First-principles data

Compound; Case; Functional; Remark; Result
Si(001)-(2×1):H surface, apart from the reacting sites; "reaction SiCl4(g) → SiCl3* + Cl* (dissociative adsorption; SiCl3 goes to the Ge atom and Cl to the Si atom) at neighbouring atoms of two dimers in one row (bare Si and bare Ge), 2.36 nm² simulation cell"; RPBE//r2SCAN+rVV10; r2SCAN+rVV10 missed its lab check on barriers; "Ea (relative to the adsorbed state) 0.44 eV; transition-state energy relative to the separated reactants 0.65 eV; reverse activation barrier Ea(rev) 2.25 eV; energetic span of the reaction path (largest rise from any state to a later one) 0.65 eV"
single S atom adsorbed on free-standing puckered SnS monolayer; -; r2SCAN+rVV10 + SOC; "an unsure charge correction; such values missed their lab check"; "E(0/+2) - E_VBM -0.19 eV; E_CBM - E(0/+2) 1.97 eV; ε(+2/0) − E_vac -5.15 eV"
process CH3C(O)OOH + GeHF(GeH3)2 → CH3COOH + GeHF(GeH3)(OGeH3) in the aqueous phase; 1 molar in pure water, molecules treated as undissociated, explicit solvent omitted; LC-ωPBE-D3(BJ)/SMD//B3LYP-D4; checked against only a few measurements; free energy of reaction ΔGr (T = 25 °C) -370.5 kJ/mol
clean ruthenium (0001) surface; "reaction MoO2Cl2 → MoO2Cl2* (between the inhibitors) at a full inhibitor layer of (dimethylamino)trimethylsilane (bound by SiMe3(NMe2) → SiC5H14N* + ½ H2; 1.9 per nm²), 1.57 nm² periodic slab model"; r2SCAN+rVV10; "not checked against measurements; the inhibitors move aside, over an unknown barrier"; E(adsorbed products) − E(separated reactants) -2.71 eV